Simulation summary

Formula	Symmetry	Functional	Result
V2Pt6B	Fm-3m, #225	r²SCAN	largest spin moment on one atom 2.259 μB; Poisson's ratio (Hill average) 0.407; longitudinal speed of sound in a polycrystal 4.333 km/s; transverse speed of sound in a polycrystal 1.714 km/s; elastic Debye temperature 236.9 K
MgMnCl6	P312, #149	mTASK	largest spin moment on one atom 3.447 μB